hybrid DFT (HSE06) gives ZnAl2SnN4 [P1] a density of 5.154 g/cm³, a mean distance to the nearest neighbour of 1.915 Å, a lattice constant a of 6.129 Å, a lattice constant b of 6.152 Å and a lattice constant c of 6.462 Å.
DFT (r2SCAN) gives AlGaIn6N6Sb2 [Cm] a density of 6.446 g/cm³, a mean distance to the nearest neighbour of 2.143 Å, a lattice constant a of 12.14 Å, a lattice constant b of 6.911 Å, a lattice constant c of 8.864 Å and a β of the conventional cell of 129.5 °.
DFT (r2SCAN) gives Sr2Ti2O5 [No. 47] a density of 4.871 g/cm³, a mean distance to the nearest neighbour of 2.110 Å, a lattice constant a of 3.854 Å, a lattice constant b of 3.942 Å, a lattice constant c of 7.875 Å and a mean distance from the Sr site to its 10 nearest neighbours of 2.752 Å.
DFT (PBEsol) gives Co7Al [No. 225] (under biaxial strain of +2.25% in the (001) plane) a density of 8.495 g/cm³, a mean distance to the nearest neighbour of 2.456 Å, a shortest distance from Al to its first shell of neighbours of 2.456 Å, a longest distance from Al to its first shell of neighbours of 2.521 Å and a strain normal to the (001) plane of -3.059 %.